Computed values

Within harmonic transition-state theory on RPBE//rev-vdW-DF2, the reaction N2H4* → NH2NH* + H* on Mo(321) precovered with 2.7 CH2CHCH2 per nm² (1.11 nm² cell) is found to have a log10 of the reverse rate constant in s⁻¹ at 300 °C, per site at unit coverages of 1.4.
the two-HF pathway for Si–O cleavage in the Si(OH)F2-OSi(OH)3 model of SiO2 in aqueous solution (3 more waters included explicitly, 1 mol dm⁻³ etchant with its components already associated, proceeds associatively, not by the lowest path found) was studied in PBE0-D3(BJ)/SMD//B3LYP-D4 (remark: this method missed its lab check), where its ΔG‡ at 25 °C (maximum rise in G from the reactants or any prior minimum) equals 38.2 kJ mol⁻¹.
The etch step (*NH)2(*O)SiF + HCl(g) → (*NH)(*O)SiClF + *NH2 (HCl breaking the Si-N back bond) on amorphous Si2N2O with 1.7 × 10¹⁴ NH2/cm², 3.4 × 10¹⁴ OH/cm² and 3.4 × 10¹⁴ NH/cm² (starting coordination of the Si site: 1 F at 1.59 Å + 1 O at 1.64 Å + 2 N at 1.69, 1.71 Å, scissile bond 1.71 Å, A_cell = 1.18 nm²) was studied in rev-vdW-DF2//r²SCAN+rVV10 (remark: r2SCAN+rVV10 missed its lab check on barriers; a higher saddle may lie on the way; a proton is already shared or passed in the adsorbed state; its edge-sharing tetrahedra may be unusually reactive; one patch of a glass that a learned potential made; one site of one small amorphous model; the saddle covers only a later part of the step; the surface is metastable, as it has a lower form), where its E(TS) − E(adsorbed reactants) equals 0.97 eV.
Within HSE06 ΔSCF on r²SCAN geometries, an O atom (neighbours Ga at 1.87 Å (which has 4 O), Zn at 1.92 Å (4 O), Zn at 1.97 Å (4 O), Zn at 2.06 Å (4 O)) in a-InGaZnO (In:Ga:Zn = 1:2:1) (defect-free, melt-quenched sample 7) (remark: not checked against measurements; a learned potential made the glass) is found to have an oxygen 1s core-level binding energy minus its mean value in the film without defects of 0.84 eV.
A Co-for-Hf substitution in HfSiO4 (I41/amd, No. 141) (charge +1, spin 3, about C1 symmetry, nucleus: Co with 5 O at 1.93 to 2.13 Å, part of the defect and with the most spin) was studied in DD-PBE0 on HSE06 geometries (remark: transition-metal guests' couplings missed their lab check; a lower, rearranged state exists; the ground state is unsure; the orbital term is left out, and may be large), where its ⁵⁹Co isotropic hyperfine parameter a equals -119 MHz and its anisotropic ⁵⁹Co hyperfine parameter b (A∥ = a + 2b) equals 29.8 MHz.
Within DD-RSH-CAM, a Bi-for-B substitution in c-BAs is found to have a closest bismuth–arsenic distance, charge state +2 of 2.48 Å, an off-center displacement of Bi (charge state +2) of 0.10 Å, a closest bismuth–arsenic distance, charge state +1 of 2.50 Å, an off-center displacement of Bi (charge state +1) of 0.17 Å, a closest bismuth–arsenic distance, charge state 0 of 2.54 Å and an off-center displacement of Bi (charge state 0) of 0.44 Å.
Within r²SCAN+rVV10, Pt(111)-supported In3 cluster (most stable structure located, not reacted with the substrate) (remark: this method missed its lab check; the program warned about an electronic state) is found to have an energy gain per atom on clustering of isolated adatoms (positive if clustering is favorable) of -0.07 eV, a binding energy of one atom to the rest of the adsorbed cluster, relative to an isolated adatom (positive if bound) of -0.12 eV and a binding energy per atom relative to free atoms (positive = bound) of 4.10 eV.
Within r²SCAN+rVV10, a C atom (bonded to H, 2 C and Ru; one of 5 alike) of intact adsorbed RuCp2 on clean (0001) surface of cobalt (at a coverage of 1.19/nm²) (remark: partly dissociated, with a bond stretched by over 18%; at best metastable, as a reacted form is lower) is found to have a d(C–H) of 1.08 Å, a C–C bond length of 1.43 Å, a d(C–Ru) of 2.23 Å and a height relative to the topmost heavy atom of the surface before adsorption of 3.3 Å.
Within r2SCAN, an O atom (bonded to 1 Ga and 2 Zn; 2.43 Å from the defect) at an O vacancy (charge +2; the missing O was bonded to 4 Zn; nearest metals Zn at 2.0 Å, Zn at 2.2 Å, Zn at 2.6 Å, Zn at 2.9 Å and Zn at 3.3 Å) in amorphous GaZnO_x (Ga/Zn = 1/5) (remark: such values missed their lab check; a learned potential made the glass) is found to have an oxygen-17 quadrupolar coupling C_Q of 4.49 MHz and an EFG tensor asymmetry of 0.47.
An interstitial Cl atom in Ti2AlC (P63/mmc, No. 194) (at 1 bar Cl2, assuming no compound formation) was studied in r²SCAN+rVV10 on rescaled r²SCAN geometries (remark: not checked against measurements), where its common logarithm of the equilibrium Cl-to-host atom ratio in solid solution at 100 °C equals -12.9, its common logarithm of the equilibrium Cl-to-host atom ratio in solid solution at 400 °C equals -9.5 and its common logarithm of the equilibrium Cl-to-host atom ratio in solid solution at 800 °C equals -7.8.
the gas-phase dissociative ionization e⁻ + PdCpF → PdCp + F⁺ + 2 e⁻ was studied in CCSD(T)//ωB97X-D3(BJ) (remark: not checked against measurements; a ground state's spin is unsure; a structure keeps a stray imaginary mode), where its thermodynamic threshold energy at 0 K equals 21.12 eV.
TS1 for Si–N bond cleavage in Si(NHSiH3)(NH2)2–NH2 (silicon nitride cluster model) by H2PO4⁻ in water (3 further explicit waters, etchant at 1 mol/L, associative path; at this point: Si-O forms) was studied in B3LYP-D4/C-PCM, where its Si–N distance to the leaving group equals 1.859 Å, its absolute value of the imaginary frequency equals 92 cm^-1, its forming Si–O bond distance equals 2.387 Å and its angle between the forming bond and the leaving-group bond equals 81 °.
Within B3LYP-D4/C-PCM with no outer waters, the [Cd(HSO4)(H2O)5]⁺ cation in water (octahedral, singlet, ligand bound by 1 sulfuryl O, protonated at sulfuryl O; ligand, in any protonation state: sulfate) is found to have a Cd–O bond length to the sulfuryl donor of 2.343 Å, a shortest Cd–OH2 bond length of 2.316 Å and a longest Cd–water bond distance of 2.414 Å.
A P-for-N substitution complexed with an interstitial H atom in GaN (μ_tot(q = 0) = 1 μB, μ_tot(q = -1) = 0 μB, q = -1 in a metastable atomic configuration) was studied in r²SCAN + one-dimensional multiphonon theory with HSE06 coupling (remark: one charge is never the lowest (negative U); other routes probably dominate; depends on where the coupling is taken; such values missed their lab check badly, and real capture can be far faster), where its direct nonradiative multiphonon hole capture cross section at room temperature, initial charge state -1 equals 1.8e-17 cm².
the gas-phase formation of Ti(CH3O)Cl3 and CH4 from Ti(CH3)Cl3 and CH3OH by protonolysis was studied in r²SCAN-D4//ωB97X-D3(BJ) (remark: the same calculation in ωB97M-V missed its lab check on activation energies), where its activation enthalpy at 298 K relative to the separated reactants on the singlet surface equals 11.4 kJ mol⁻¹.
Within r2SCAN, Cd diffusion via vacancies in Ti2CN (I41/amd, No. 141) (ordered alloy, substitutional on the Ti site, paired with a Ti vacancy) is found to have a Bader charge on Cd at the saddle point of 0.97 e, a transition-state cadmium magnetic moment of 0 Bohr magnetons, a saddle-point relaxation volume of 11.9 Å^3, a minimum Cd-C distance at the transition state of 2.22 Å and a minimum Cd-N distance at the transition state of 2.23 Å.